Calculated properties

We ran PET-OMAD-S (machine-learned potential) on Ta5Hf2 [I4/mmm] (remark: without LO-TO splitting) and found that its top optical phonon is 158 cm-1.